First-principles data

Formula & Space group & System & Theory & Remark & Result & experimental value \\
\hline
NbMo & Cmm2 & -0.5% biaxial strain in the (001) plane & DFT (r2SCAN) & - & volume per atom 16.6 Å3/atom & - \\
YGa$_{4}$AlN$_{6}$ & P3m1 & - & DFT (r2SCAN) & - & calculated direct band gap 2.161 eV & - \\
CdIn$_{2}$S$_{4}$ (cadmium thioindate) & C2 & - & DFT (r2SCAN) & - & calculated energy band gap 2.02 eV & CdIn2S4 (Fd-3m): band gap = 2.21 eV (300 K, indirect, reflectivity) \\
rock salt rubidium bromide & - & at 3 GPa & HSE06@PBE & - & calculated direct band gap 5.773 eV & RbBr (rocksalt, Fm-3m) at ambient pressure: band gap = 7.4 eV \\
ScAl$_{2}$P$_{2}$As & P$\bar{6}$m2 & - & DFT (LDA) & doubtful: it includes the strain energy of another functional's geometry & ΔH$_{f}$ -0.40 eV/atom & - \\
HfZr & P$\bar{6}$m2 & - & WC & doubtful & average Fermi velocity 3.045 10⁵ m/s & - \\
Cs3RbLi2In2Cl12 & R3m & - & DFT (r2SCAN) & - & ΔH$_{f}$ -1.94 eV/atom & - \\
Sn$_{2}$Ge$_{2}$Se$_{3}$Te & P4/mmm & at 1 GPa & DFT (PBEsol) & - & volume per atom 24.8 Å3/atom & - \\
In$_{2}$GaP$_{3}$ & Imm2 & - & DFT (PBE) & - & hole effective mass (harmonic mean over directions) 0.162 m_e & - \\
HfZr$_{3}$O$_{8}$ & P$\bar{4}$m2 & +2.25% shear strain between [001] and [110] & PBE0@PBE & - & calculated direct band gap 6.899 eV & - \\
LiCdPtSn & F$\bar{4}$3m & - & DFT (r2SCAN) & - & K$_{0}$ 97 GPa & - \\
CuZn2GaSe4 & R3m & -1% biaxial strain in the (0001) plane & DFT (r2SCAN) & - & lattice strain Δd/d$_{0}$ of the (0001) planes 0.702 % & - \\